crystal; symmetry; system; method; remark; result
AgTaS3; Cmcm; -; r2SCAN; -; formation energy -0.80 eV/atom
CoPd2(001) surface; Immm; 4.0 Å film; PET-OMat-S (machine-learned potential); -; surface energy 1.69 J/m2
Pt2CuZn; I4/mmm; -; r2SCAN+SOC; -; "density of states within about 0.2 eV of the Fermi level 0.360 states/eV per atom; mean Fermi velocity 7.453 10⁵ m/s"
Au5Ni4; I4/mmm; -; SevenNet-0 (machine-learned potential); doubtful: it relaxed to a cell whose proportions differ from the given one's by over 8%; "shear modulus (Hill average) 22.77 GPa; Young's modulus (Hill average) 65.08 GPa; elastic constant C11 183.9 GPa; elastic constant C12 149.6 GPa; elastic constant C13 142.9 GPa; elastic constant C33 156.1 GPa"